## N2/Mo(110) with 2.3 acac nm⁻² preadsorbed, 1.75 nm² cell, acac: acetylacetonate
optB88-vdW//rev-vdW-DF2 results
remark: the same calculation in rev-vdW-DF2 missed its lab check on clean surfaces; the layer rearranges into a higher form than its reference, and a lower one may exist; the layer has a lower arrangement that the search missed
adsorption energy (negative if bound): -1.11 eV

## AlEt3 adsorbed on GaN(0001), with OH on three in four of the top Ga atoms and H2O on the rest, coverage 0.95 per nm², intact
RPBE-D3//r2SCAN+rVV10 results
remark: not checked against measurements; the slab has an unscreened polarization field; counts from the monomer, though the vapour can be largely dimers; the surface is metastable, as it has a lower form; at best metastable, as a reacted form is lower in r2SCAN+rVV10
adsorption energy (negative if bound): -0.99 eV

## RuO4 on a fluorinated rutile SnO2(110) slab with 4.7 terminal and 4.7 bridging F per square nanometre, coverage 0.78 per nm², intact
r2SCAN+rVV10 results
remark: not checked against measurements; depends on the slab's thickness
adsorption energy (negative if bound): -0.47 eV

## SiMe4 adsorbed on bare In0.5Ga0.5As(110), coverage 0.69 per nm², intact
RPBE-D3//r2SCAN+rVV10 results
remark: the same calculation in r2SCAN+rVV10 missed its lab check; the alloy is an ordered stand-in
adsorption energy (negative if bound): -0.41 eV

## CH2CHCCH/Rh(100) adsorption system
RPBE//rev-vdW-DF2 results
remark: the same calculation in rev-vdW-DF2 missed its lab check
adsorption energy (negative if bound): -2.74 eV
formation energy (against CH4(g) and H2(g)): 4.38 eV

## atomic Br coadsorbed with a pre-existing Si adlayer (14.5 atoms nm⁻²) on Si-terminated tetragonal WSi2(112), 1.24 nm² cell
RPBE//rev-vdW-DF2 results
remark: the same calculation in rev-vdW-DF2 missed its lab check on clean surfaces; the search may have missed a lower arrangement of the layer
adsorption energy (negative if bound): -2.79 eV
change in adsorption energy from the clean surface (positive if weaker): 0.13 eV

## H2O on CO-precovered Ir(111) (7.8 CO/nm²), 1.03 nm² cell
rev-vdW-DF2 results
remark: this method missed its lab check on clean surfaces
adsorption energy (negative if bound): -0.29 eV

## InMe3 adsorbed on Ge(110), with one H on each top Ge atom, coverage 0.74 per nm², intact
HSE06-D3//r2SCAN+rVV10 results
remark: not checked against measurements
adsorption energy (negative if bound): -0.60 eV

## acetic acid adsorbed on AlN(10-10), with one F on each top Al and one H on each top N, coverage 1.08 per nm², intact
rev-vdW-DF2//r2SCAN+rVV10 results
remark: not checked against measurements
adsorption energy (negative if bound): -0.79 eV

## WF6 adsorbate on Si–H-functionalized α-cristobalite SiO2(101) (Si–H: 4.9 nm⁻²), coverage 0.61 per nm², intact
HSE06-D3//r2SCAN+rVV10 results
remark: not checked against measurements
adsorption energy (negative if bound): -0.33 eV

## AlH(CH3)2 on Al3Ti(110) with Al termination and an F precoverage of 15.0 per nm², 1.4 nm² cell
r2SCAN+rVV10//rev-vdW-DF2 results
remark: the same calculation in rev-vdW-DF2 missed its lab check on clean surfaces; the surface itself rearranges; an adsorbed state may be short-lived; the layer has a lower arrangement that the search missed; may include a further rebuilding of the surface
adsorption energy (negative if bound): -1.14 eV

## AlH3(N(CH3)3) adsorbed on Al-terminated Al3Ta(110) precovered with 7.2 Cl per nm², 1.4 nm² cell
RPBE//rev-vdW-DF2 results
remark: the same calculation in rev-vdW-DF2 missed its lab check on clean surfaces; the surface itself rearranges; an adsorbed state may be short-lived; the layer has a lower arrangement that the search missed; may include a further rebuilding of the surface
adsorption energy (negative if bound): -0.14 eV

## Hf(NMe2)4 adsorbed on bare Ru(10-10), coverage 1.09 per nm², intact
vdW-DF2 results
remark: the same calculation in r2SCAN+rVV10 missed its lab check
adsorption energy (negative if bound): -2.41 eV

## CO adsorbed on the bare (111) facet of Au, coverage 0.86 per nm², intact
RPBE results
remark: the same calculation in r2SCAN+rVV10 missed its lab check; the real surface's reconstruction is left out
adsorption energy (negative if bound): -0.08 eV

## atomic I adsorbed on Si-terminated CoSi2(111) precovered with 0.7 iPr-dad per nm², 1.49 nm² cell, iPr-dad: 1,4-diisopropyl-1,4-diazabutadiene
optB88-vdW//rev-vdW-DF2 results
remark: the same calculation in rev-vdW-DF2 missed its lab check on clean surfaces
adsorption energy (negative if bound): -2.55 eV

## SiH2I2 on NiSi2(111) with Si termination and an Cl precoverage of 8.7 per nm², 1.15 nm² cell
RPBE//rev-vdW-DF2 results
remark: the same calculation in rev-vdW-DF2 missed its lab check on clean surfaces; the surface itself rearranges
adsorption energy (negative if bound): 0.20 eV
change in adsorption energy from the clean surface (positive if weaker): -0.06 eV